PBE+D3(BJ) gives antifluorite rubidium sulphide [Fm3̄m, cubic] (-1.6% (001) biaxial strain) a me* of 0.34 mₑ.
PBE predicts that TaRhAl2 [P4/mmm] has a DOS near EF (about ±0.2 eV) of 0.518 states/eV per atom and a ⟨vF⟩ of 4.995 10⁵ m/s.
LDA gives alpha-TiAu a DOS near EF (about ±0.2 eV) of 0.501 states/eV per atom and a ⟨vF⟩ of 4.085 10⁵ m/s.
PET-MAD-S 1.6 (machine-learned potential) gives PbAs₂O₆ [P3̄1m, trigonal] a volume per atom of 13 Å^3/atom.